Simulation summary

Within ωB97M-V//PBE0-D3(BJ), the gas-phase reaction Zr(NHMe)(OMe)3 → ZrH(OMe)3 + HN=CH2 (remark: not checked against measurements) is found to have a reaction enthalpy at 298 K of 193.2 kJ/mol, a Gibbs energy of reaction at 298 K and 1 bar of 150 kJ/mol, a Gibbs energy of reaction at 500 K and 1 bar of 118 kJ/mol and a Gibbs energy of reaction at 700 K and 1 bar of 86 kJ/mol.

the gas-phase reaction In(OMe)3 + H2O → In(OH)(OMe)2 + MeOH was studied in PBE0-D3(BJ) (remark: not checked against measurements), where its reaction enthalpy at 298 K equals -5.0 kJ/mol and its reaction entropy at 298 K and 1 bar equals 20 J/(mol K).

the gas-phase abstraction Cu(iPr-amd) + H → Cu(CH3CH(CH3)NC(CH3)NC(CH3)CH3) + H2 (iPr-amd: N,N'-diisopropylacetamidinate) was studied in PW6B95-D3(BJ)//ωB97X-D3(BJ) (remark: the same calculation in ωB97M-V missed its lab check on transition metals' reaction enthalpies), where its reaction enthalpy at 298 K equals -105.2 kJ/mol.

the insertion reaction VOCl3 + SiH2 → VO(SiH2Cl)Cl2 in the gas phase was studied in PW6B95-D3(BJ)//ωB97X-D3(BJ) (remark: the same calculation in ωB97M-V missed its lab check on transition metals' reaction enthalpies; a species has a lower, rearranged form), where its reaction enthalpy at 298 K equals -222.2 kJ/mol.

Within r²SCAN+rVV10//PBE0-D3(BJ), the gas-phase reaction Al(N(CH3)2)2(MeCp) → AlH(N(CH3)2)2 + cyclo[C(CH2)CHCHCHCH] (remark: not checked against measurements) is found to have a reaction enthalpy at 298 K of 179.7 kJ/mol.

the gas-phase reaction Al(CH3CH(CH2)CH3)2(CH3O) → Al(CH3CH(CH2)CH3)2 + CH3O was studied in rev-vdW-DF2//PBE0-D3(BJ) (remark: not checked against measurements), where its reaction enthalpy at 298 K equals 459.3 kJ/mol.

the gas-phase reaction cyclo[C(CHCH3)CHCHCHCH] → cyclo[C(CCH2)CHCHCHCH] + H2 was studied in r²SCAN+rVV10//PBE0-D3(BJ) (remark: not checked against measurements), where its reaction enthalpy at 298 K equals 170.5 kJ/mol.

the gas-phase reaction BH2(NHtBu) → BH + tBuNH2 was studied in PBE0-D3(BJ) (remark: not checked against measurements), where its reaction enthalpy at 298 K equals 519.8 kJ/mol and its reaction entropy at 298 K and 1 bar equals 149 J/(mol K).

Within PBE0-D3(BJ)//ωB97X-D3(BJ), the gas-phase reaction Si(CH3)3(NHSi(CH3)3) + SiCl(OSiH3)3 → SiCl(CH3)3 + Si(CH3)3(NHSi(OSiH3)3) (second reactant: a molecular model of a chloride; surface modeled: silica) (remark: not checked against measurements) is found to have a reaction enthalpy at 298 K of -35.2 kJ/mol.

Within PBE0-D3(BJ), the gas-phase reaction cyclo[CH(SiH3)CHCHCHCH] → Cp + SiH3 is found to have a reaction enthalpy at 298 K of 286.5 kJ/mol and a reaction entropy at 298 K and 1 bar of 175 J/(mol K).

Within ωB97M-V//ωB97X-D3(BJ), gas-phase silyl group transfer between HfCl4 and SiH2Cl2 producing Hf(SiHCl2)Cl3 and HCl (remark: not checked against measurements) is found to have a reaction enthalpy at 298 K of 194.0 kJ/mol, a Gibbs energy of reaction at 100 °C and 1 bar of 194.1 kJ/mol, a Gibbs energy of reaction at 200 °C and 1 bar of 194.7 kJ/mol, a Gibbs energy of reaction at 300 °C and 1 bar of 195.2 kJ/mol and a Gibbs energy of reaction at 400 °C and 1 bar of 195.8 kJ/mol.

Within ωB97M(2)//PBE0-D3(BJ), the gas-phase reaction Sr(NMe2)2 → SrH(NMe2) + MeN=CH2 (remark: not checked against measurements) is found to have a reaction enthalpy at 298 K of 161.3 kJ/mol.

the gas-phase reaction Co(iPr-amd)2 → Co(iPr-amd)(CH3) + CH3CH(CH3)NC(CH3)NCHCH3 (iPr-amd: N,N'-diisopropylacetamidinate) was studied in r²SCAN+rVV10//PBE0-D3(BJ) (remark: not checked against measurements), where its reaction enthalpy at 298 K equals 245.9 kJ/mol.

the gas-phase reaction Al(N(CH3)2)(CH3)2 → Al(CH3)2 + N(CH3)2 was studied in ωB97M(2)//PBE0-D3(BJ) (remark: not checked against measurements), where its reaction enthalpy at 298 K equals 405.6 kJ/mol.

the gas-phase reaction CH3CH(OH)CH2NCH2 → CH3CHOH + CH2NCH2 was studied in ωB97M-V//PBE0-D3(BJ) (remark: not checked against measurements), where its reaction enthalpy at 298 K equals 313.7 kJ/mol.

Within ωB97M(2)//PBE0-D3(BJ), the gas-phase reaction Se(SiMe3)2 + HF → Se(SiMe3)F + SiHMe3 (remark: not checked against measurements) is found to have a reaction enthalpy at 298 K of 192.7 kJ/mol.

Within ωB97M(2)//PBE0-D3(BJ), the gas-phase reaction AsH2(NiPr2) → AsH2(NHiPr) + propene (remark: not checked against measurements) is found to have a reaction enthalpy at 298 K of 64.1 kJ/mol.

Within r²SCAN-D4//PBE0-D3(BJ), the gas-phase reaction SiMe3(NHMe) → SiHMe3 + HN=CH2 (remark: not checked against measurements) is found to have a reaction enthalpy at 298 K of 167.7 kJ/mol.

Within r²SCAN-D4//PBE0-D3(BJ), the gas-phase reaction AsH2Br → AsH + HBr (remark: not checked against measurements) is found to have a reaction enthalpy at 298 K of 185.0 kJ/mol.

the gas-phase reaction Ti(N(CH3)2)3Cp → Ti(CH3NCH2)(N(CH3)2)Cp + HN(CH3)2 was studied in PBE0-D3(BJ) (remark: not checked against measurements), where its reaction enthalpy at 298 K equals 150.9 kJ/mol and its reaction entropy at 298 K and 1 bar equals 173 J/(mol K).

Within ωB97M-V//PBE0-D3(BJ), the gas-phase reaction Si(CH3)3(OC(CH3)(CHC(CH3)(O))) → Si(CH3)(OC(CH3)(CHC(CH3)(O))) + C2H6 (remark: not checked against measurements) is found to have a reaction enthalpy at 298 K of 137.5 kJ/mol.

Within ωB97M(2)//PBE0-D3(BJ), the gas-phase reaction SiMe2(OMe)2 + H2O → SiMe(OH)(OMe)2 + CH4 is found to have a reaction enthalpy at 298 K of -112.5 kJ/mol.

the gas-phase reaction SnMe3(NEtMe) → SnMe3(NHMe) + C2H4 was studied in r²SCAN-D4//PBE0-D3(BJ) (remark: not checked against measurements), where its reaction enthalpy at 298 K equals 84.0 kJ/mol.

the gas-phase oxidative addition RhCp(CO) + Si2H6 → Rh(SiH3)2Cp(CO) was studied in PW6B95-D3(BJ)//ωB97X-D3(BJ) (remark: the same calculation in ωB97M-V missed its lab check on transition metals' reaction enthalpies), where its reaction enthalpy at 298 K equals -251.9 kJ/mol.